Simulation summary

gadolinium indate (GdInO₃) (P6₃cm, No. 185) / r²SCAN (on a learned potential's structures, which DFT didn't relax again where its forces were small, with any size correction from that potential's own relaxations) / interstitial Cu migration barrier along the lowest-energy path 0.543 eV
Ca3BN3 (P4/mmm) / derived from HSE06, and from the study of doping limits (r²SCAN, against HSE06's band edges) / width of the Fermi-level window between the doping limits 2.19 eV
Ho₅BTe₄ (C2/m, No. 12) / r2SCAN / shear modulus 41 GPa / Young's modulus 102 GPa
Ti12Sn3GeO32 (C2), (021) surface / r2SCAN / surface energy γ 1.27 J m⁻²
danburite (CaSi₂B₂O₈), Feᵢ / r²SCAN, against HSE06's band edges / defect donor level below the conduction band edge 1.94 eV / acceptor ionization energy 5.73 eV / energy separation between the deepest defect level and the nearest band edge 3.25 eV
Li₂Zn₅Si₅O₁₆ (P1, No. 1) / r²SCAN+U / bulk modulus 65 GPa
Ag2AlBS4 (I-4) / DD-RSH-CAM with spin-orbit coupling / calculated minimum direct energy gap less the fundamental gap with the dielectric-dependent range-separated hybrid DD-RSH-CAM 0.19 eV
SrCaYBiO₆ (P2₁, No. 4) / G0W0@r²SCAN (with r²SCAN's spin-orbit coupling added) / calculated G0W0+SOC direct band gap 4.60 eV / calculated direct QP gap minus fundamental QP gap (G_0W_0, SOC included) 0.15 eV
intermetallic Y₁₂Ni₆In (Im3̄, No. 204) / r²SCAN+rVV10 / bulk modulus 62 GPa
LiIr4Al3 (I4/mmm), (100) surface / r2SCAN / ΔE_ads of undissociated H₂O at the r²SCAN level -0.58 eV
TiMn₂B₄ (titanium manganese boride) (Immm, No. 71) / r2SCAN / maximum magnetic moment on an individual atom 2.35 μ_B / magnetization 0.90 T / absolute DOS spin polarization at EF 2 % / lowest energy among non-FM spin configurations, referenced to FM 24 meV per magnetic atom
intermetallic Ca₈La (I4/mmm, No. 139) / r2SCAN / shear modulus 10 GPa / Young's modulus 24 GPa
Mg3Au2Hg (P4/mmm), (111) surface / r2SCAN / WF 3.99 eV
Sc₈ZrTi₉B₃₆ (scandium zirconium titanium boride) (R3̄m, No. 166) / r2SCAN / total magnetic moment per atom 0.00 Bohr magnetons per atom
scheelite-type barium tungstate / r2SCAN / total magnetic moment per atom 0.00 Bohr magnetons per atom
intermetallic HfNiAu (I4mm, No. 107) / RPA on RPBE's orbitals, for r²SCAN's lowest face / RPA surface energy 1.92 J m⁻²